Within r2SCAN+rVV10, Co3NCl2I (space group Pm) is found to have an average nearest-neighbor distance of 2.060 Å, a lattice constant a of 5.741 Å and an avg. 1NN shell distance (Co site) of 1.812 Å.

Within r2SCAN, n = 2 Ruddlesden–Popper Sr3Ti2O7 (+1.6% biaxial strain in the (001) plane, other dimensions held) is found to have an average nearest-neighbor distance of 2.125 Å, a distance from titanium to the closest atom in its first coordination shell of 1.944 Å and a largest Ti–ligand distance in the first coordination shell of 1.985 Å.

Within r2SCAN, Cu3 Ge1 La2 (space group Pmm2, orthorhombic) (on the lattice of La2Zn3Ge) is found to have an average nearest-neighbor distance of 2.767 Å and an average Cu-site bond length (3 nearest neighbors) of 2.533 Å.

Within r2SCAN, Ge1 O8 Zr3 (space group P-43m, cubic) (on the lattice of Zr3SnO8) is found to have an average nearest-neighbor distance of 1.979 Å and an average Ge-site bond length (4 nearest neighbors) of 1.794 Å.

Cd1 Hg4 S3 Te2 (space group R3m, rhombohedral) (on the lattice of MgHg4S3Te2) was studied in r2SCAN, where its average nearest-neighbor distance equals 2.629 Å and its average Cd-site bond length (4 nearest neighbors) equals 2.775 Å.

Within r2SCAN, Ge2 La1 Si1 Ti1 (space group I-4m2, tetragonal) (on the lattice of LaTiAlGe2) is found to have an average nearest-neighbor distance of 2.754 Å and an average Si-site bond length (8 nearest neighbors) of 2.785 Å.

Within r2SCAN, In1 N4 Sc1 Y2 (space group Cmmm, orthorhombic) (-3% uniaxial strain along [010], other dimensions held) is found to have an average nearest-neighbor distance of 2.296 Å, a distance from indium to the closest atom in its first coordination shell of 2.374 Å and a largest In–ligand distance in the first coordination shell of 2.429 Å.

SnMo2S5Se (space group Cm) (-3% biaxial strain in the (001) plane, other dimensions held) was studied in r2SCAN+rVV10, where its average nearest-neighbor distance equals 2.444 Å, its distance from molybdenum to the closest atom in its first coordination shell equals 2.364 Å and its largest Mo–ligand distance in the first coordination shell equals 2.771 Å.